beta-Si3N4 (space group P63/m), interstitial N, charge +2, spin 1/2, about Cs symmetry, nucleus: N with 1 N at 1.17 Å and 1 Si at 1.74 Å, part of the defect and with the most spin
functional: r2SCAN on HSE06 geometries
remark: in a test radical the isotropic part was over 25% off the all-electron value
a_iso(¹⁴N): 41.7 MHz
axial part b of the ¹⁴N hyperfine interaction (A∥ = a_iso + 2b): 32.8 MHz